First-principles data

Crystal; Symmetry; Case; Method; Typical nearest-neighbour Ru–Ru separation [Å]; Typical dNN(Ru→Al) [Å]; Typical nearest-neighbour Al–Al separation [Å]
aluminium; Fm-3m; Ru randomly substituted for Al, concentration of 12.0 per 100 host sites; GGA-PBEsol; 3.08; 2.61; 2.70